First-principles data

The band of the Si-O stretch of OH bonded to Si (mixed with the motion of the slab's own bonds; bend of OH bonded to Si; the 2nd highest in wavenumber of 3 such; 2 modes per cell) at the reacting site after the step O-H* + Si(nPr)(OMe)3 → O-Si(OMe)3* + C3H8 on α-cristobalite SiO2(101) surface with 4.9 single silanol groups per nm² (1.6 nm² cell) was studied in PBEsol (remark: not checked against measurements; the product may have lower forms; rough, from few k-points), where its in-plane IR intensity per cell (x + y) equals 210 km/mol.